{"compound": "InGaPSb", "space_group": "P3m1, No. 156", "method": "r2SCAN", "remark": "doubtful: the k-mesh, or the interpolation on it, may be too coarse", "lattice thermal conductivity (κxx + κyy + κzz)/3 at 300 K [W/m·K]": 9.103, "300 K lattice thermal conductivity (LTC) transverse to the c axis [W/m·K]": 9.711, "c-axis lattice thermal conductivity at 300 K [W/m·K]": 7.889, "average κL at 300 K (isotopically pure) [W/m·K]": 9.162}
{"compound": "CdTe", "system": "+1.12% shear strain between [001] and [110]", "method": "PET-MAD-S 1.6+D3(BJ) (machine-learned potential)", "remark": "doubtful", "lattice thermal conductivity (κxx + κyy + κzz)/3 at 300 K [W/m·K]": 5.079, "average κL at 300 K (isotopically pure) [W/m·K]": 5.189, "observed": "unstrained CdTe (F-43m): thermal conductivity = 0.06 W/(cm K) (300 K)"}